| Crystal | Symmetry | System | Method | Remark | Result |
|---|---|---|---|---|---|
| reaction IrCp(CO)2* → IrCp(CO)* + CO* on Ir(100) | - | - | harmonic transition-state theory on r2SCAN+rVV10//rev-vdW-DF2 | the same calculation in rev-vdW-DF2 missed its lab check on barriers; an adsorbate's ring lies on the surface, and has nearly left its metal; it probably has a faster way to split; no saddle, as the path falls straight to the products | log10(k_f/s⁻¹) at 200 °C 12.1; log10(k_f/s⁻¹) at 300 °C 12.2; log10(k_f/s⁻¹) at 400 °C 12.3; log₁₀(k_−1/s⁻¹), reverse step, per site with θ = 1 for each reacting adsorbate, T = 300 °C 7.6 |
| monoclinic HfO2 | P21/c | yttrium atom occupying a hafnium lattice site adjacent to a nitrogen atom occupying an oxygen lattice site, charge +3, spin 1/2, on the O site with 3 Hf at a mean 2.08 Å, about C1 symmetry, nucleus: Hf with 7 O at 2.03 to 2.31 Å, 3.08 Å from the atom with the most spin | PBEsol on HSE06 geometries | the isotropic part lacks core polarization | A_iso(¹⁷⁷Hf) 25.7 MHz; ¹⁷⁷Hf anisotropic hyperfine parameter b (A∥ = a + 2b) 2.38 MHz |
| NbN | P-6m2 | bismuth diffusion by exchange with a vacancy, substitutional on the N site, paired with V_N | r²SCAN | this method missed its lab check; an upper bound | activation energy of diffusion at a fixed vacancy concentration 3.69 eV |
| HfZrO4 | Pc | hydrogen interstitial adjacent to an aluminum atom occupying a hafnium lattice site, polar orthorhombic phase, Hf and Zr in alternate (001) planes, charge -1, spin 1/2, about C1 symmetry, nucleus: O with 2 Hf at 2.13 to 2.26 Å and 2 Zr at 2.15 to 2.21 Å, 2.21 Å from the atom with the most spin | HSE06 | this charge is never the stable one; the sign means little, as η is near 1 | e²qQ/h for ¹⁷O 1.08 MHz; quadrupole asymmetry parameter 0.94 |
| alpha-Al2O3 | R-3c | niobium atom occupying an aluminum lattice site, charge 0, spin 1, about C3 symmetry, nucleus: O with 3 Al at 1.82 to 1.97 Å and 1 Nb at 2.04 Å, 2.04 Å from the atom with the most spin, mean of 3 alike | DD-PBE0 on HSE06 geometries | - | ¹⁷O Fermi contact term 1.30 MHz; electron–nuclear dipolar coupling constant T for ¹⁷O (A∥ = A_iso + 2T) 2.07 MHz; e²qQ/h for ¹⁷O 1.98 MHz; integrated spin magnetization in the atom's Voronoi volume 0.085 electrons |
| In-Ga-Zn oxide (amorphous, 1:3:2 metal atomic ratio) | - | Ga atom (bonded to 5 O; 2.50 Å from the defect) at interstitial H (charge +1; as a hydroxyl; nearest metals Ga at 2.4 Å, Ga at 2.5 Å, Ga at 2.5 Å, Zn at 2.6 Å and In at 3.1 Å) | HSE06 on r2SCAN geometries | such values missed their lab check; a learned potential made the glass | ⁷¹Ga C_Q 26.5 MHz |
| C | Fd-3m | Mg on C's site next to O on C's site, charge 0, spin 1, about Cs symmetry, nucleus: Mg with 1 O at 1.73 Å and 10 C at 1.83 to 2.59 Å, part of the defect, 2.43 Å from the atom with the most spin | PBEsol on HSE06 geometries | the ground state is unsure; the isotropic part lacks core polarization | ²⁵Mg isotropic hyperfine coupling constant -1.44 MHz; axial component b of the ²⁵Mg hyperfine tensor (A_∥ = A_iso + 2b) -2.18 MHz |
| Zr_1 on Mo(100) | - | - | transition-state theory on r2SCAN+rVV10 with PBEsol's prefactor | this method missed its lab check on barriers; the slab's magnetism may be an artefact | surface-diffusion hop rate per path, lowest-barrier direction, 25 °C 2.3 s⁻¹; surface-diffusion hop rate per path, lowest-barrier direction, 100 °C 620 s⁻¹; surface-diffusion hop rate per path, lowest-barrier direction, 250 °C 370000 s⁻¹; surface-diffusion hop rate per path, lowest-barrier direction, 400 °C 1.3e+07 s⁻¹ |
| reaction [Y(H2O)8]³⁺ + C10H12N2O8⁴⁻ = [Y(C10H12N2O8)(H2O)2]⁻ + 6 H2O in water | - | ligand, in any protonation state: ethylenediaminetetraacetate | r2SCAN-D4/SMD//B3LYP-D4 with 12 explicit outer waters | the same calculation in ωB97M-V/SMD missed its lab check; the method's mean absolute error on like measurements is 2.9 log units | log10 of the complex formation constant at 25 °C 37.0 |
| the reaction Al(Me-amd)I* → AlI* + Me-amd* on Al-terminated NiAl(100) | - | Me-amd: N,N'-dimethylacetamidinate | harmonic transition-state theory on r2SCAN+rVV10//rev-vdW-DF2 | the same calculation in rev-vdW-DF2 missed its lab check on barriers | log10(k_f/s⁻¹) at 200 °C 5.8; log10(k_f/s⁻¹) at 300 °C 7.2; log10(k_f/s⁻¹) at 400 °C 8.2 |
| extra Ag atom in amorphous fluorosilicate glass (SiOF) with 7% F | - | charge +1, Fermi level at the gap centre, ⟨lowest-energy site⟩ averaged over the simulation cells | HSE06 on r2SCAN geometries | not checked against measurements; the glass is a bond-switching model | solution energy relative to an isolated Ag atom -1.05 eV |
| WC | P-6m2 | palladium diffusion by exchange with a vacancy, substitutional on the C site, paired with V_C | RPBE on r2SCAN geometries | the same calculation in r2SCAN missed its lab check; an upper bound | activation energy of diffusion at a fixed vacancy concentration 2.77 eV |